Computed values

Zr4Fe4Si7 (I4/mmm)
functional: r2SCAN meta-GGA
largest atomic moment: 1.65 μB
size of the spin polarisation at Fermi level: 0.0 %